DFT results

[PBE] AgCuO2 (space group C2/m) (remark: doubtful): density of states within about 0.2 eV of the Fermi level = 0.314 states/eV per atom
[PBEsol] PdNi2 (space group P-3m1) (remark: doubtful): density of states within about 0.2 eV of the Fermi level = 1.679 states/eV per atom, largest spin moment on one atom = 0.736 μB
[LDA] Sn2NTe (space group Pmm2): density of states within about 0.2 eV of the Fermi level = 0.394 states/eV per atom
[PBEsol] InPb4Te5 (space group I4/mmm), -1% uniaxial strain along [100] (remark: doubtful: the k-mesh, or the interpolation on it, may be too coarse): density of states within about 0.2 eV of the Fermi level = 0.160 states/eV per atom
[rSCAN] B2 TiRu (space group Pm-3m): density of states within about 0.2 eV of the Fermi level = 0.238 states/eV per atom, mean Fermi velocity = 6.960 10⁵ m/s
[PBE] YInN2 (space group P4/mmm) (remark: doubtful): density of states within about 0.2 eV of the Fermi level = 0.034 states/eV per atom
[LDA] SbVCl4I4 (space group Pmmm), +3% shear deformation between [100] and [001]: density of states within about 0.2 eV of the Fermi level = 0.448 states/eV per atom, spin polarisation near the Fermi level = 45.62 %, largest spin moment on one atom = 0.914 μB, energy relative to the unstrained cell = 1.571 meV/atom, shear stress = 0.591 GPa
[PBE] SrTi3O6 (space group R32): density of states within about 0.2 eV of the Fermi level = 0.498 states/eV per atom, spin polarisation near the Fermi level = 90.10 %, largest spin moment on one atom = 0.867 μB
[PBE+SOC] KPdIn (space group F-43m): density of states within about 0.2 eV of the Fermi level = 0.529 states/eV per atom
[LDA] NiCoSi (space group F-43m) (remark: doubtful): density of states within about 0.2 eV of the Fermi level = 0.921 states/eV per atom
[PBE] Sn4GeSi3 (space group Pm), uniaxial strain ∥ [010]: -3%, transverse dimensions constant: density of states within about 0.2 eV of the Fermi level = 0.094 states/eV per atom, energy relative to the unstrained cell = 7.814 meV/atom, uniaxial stress, positive in tension = -2.856 GPa
[PBEsol] rock salt zirconium nitride, +2.4% (001) biaxial strain, out-of-plane dimension fixed: density of states within about 0.2 eV of the Fermi level = 0.344 states/eV per atom, mean Fermi velocity = 9.804 10⁵ m/s, energy relative to the unstrained cell = 27.28 meV/atom, mean in-plane stress, positive in tension = 14.34 GPa
[PBE] Sr2HfNbO6 (space group P4/mmm): density of states within about 0.2 eV of the Fermi level = 0.217 states/eV per atom
[vdW-DF-cx] TiIn (space group Pm-3m) (remark: doubtful): density of states within about 0.2 eV of the Fermi level = 1.492 states/eV per atom, largest spin moment on one atom = 0.000 μB
[r2SCAN] Pt3Fe3Co2 (space group P-4m2): density of states within about 0.2 eV of the Fermi level = 0.652 states/eV per atom, spin polarisation near the Fermi level = -56.13 %, largest spin moment on one atom = 3.127 μB
[PBE] WReS4 (space group P-6m2): density of states within about 0.2 eV of the Fermi level = 0.614 states/eV per atom, spin polarisation near the Fermi level = 5.56 %, largest spin moment on one atom = 0.132 μB